{"formula": "orthorhombic Co6MnHf5", "sg": "No. 71", "xc": "r2SCAN meta-GGA", "μ_0M [T]": 0.58, "spin polarization P at the Fermi energy [%]": 65}
{"formula": "trigonal V2PuK3O8", "sg": "No. 164", "xc": "r2SCAN meta-GGA", "μ_0M [T]": 0.25}